{"compound": "the aqueous cleavage of the Si-N bond of SiF3-N(SiH3)2 (a cluster model of silicon nitride) by F⁻", "system": "6 further explicit waters, etchant at 1 mol/L, associative path", "method": "ωB97M-V/C-PCM//B3LYP-D4", "remark": "this method missed its lab check; the change with temperature is unreliable; ωB97M-V's Si-N barriers are far below those from measured etch rates", "log10 of the Eyring rate per bond in s⁻¹ (80 °C, 1 mol/L of etchant)": 6.0}